According to ωB97M-V//ωB97X-D3(BJ), the gas-phase dissociation RhI(CO)3⁻ → Rh(CO)3⁻ + I (remark: not checked against measurements) has a dissociation energy at 0 K of 2.15 eV.